Pt4HfScSi2 [Amm2, no. 38] was studied in r2SCAN+SOC, where its E_f equals -1.14 eV/atom.
Ca3GeN3 [R-3, no. 148] was studied in vdW-DF3-opt2, where its directional harmonic mean hole mass ⟨1/mh*⟩⁻¹ equals 1.397 m_e.
Within DFT (LDA), ordered InTe0.25S0.75 [Fmm2, no. 42] is found to have a V/N of 24.9 Å3/atom.
Within HSEsol, In2SnBr2I2 [C2/m] is found to have an effective mass of electrons of 0.54 m_e.
RuMo2Te4 [P-1, no. 2] was studied in PET-OMAD-S (machine-learned potential), where its K0 equals 42 GPa.
The (10-10) surface of La3Au2Ag3 [P-62m] (12.9 Å film) was studied in DFT-PBEsol (remark: doubtful), where its N(E) within ~0.2 eV of EF equals 0.869 states/eV per atom.
The (11-20) surface of HfZr2SiC4 [P3m1] (8.6 Å film) was studied in vdW-DF2 (remark: doubtful: it includes the strain energy of another functional's geometry), where its γ_surf equals 1.29 J m-2.
Within DFT-PBEsol, a neutral Ga vacancy (next to 3 As and 1 P) in Ga3Al4P6As [R3m] (56-atom cell, from the pure elements) (remark: doubtful) is found to have a defect formation energy of 3.27 eV.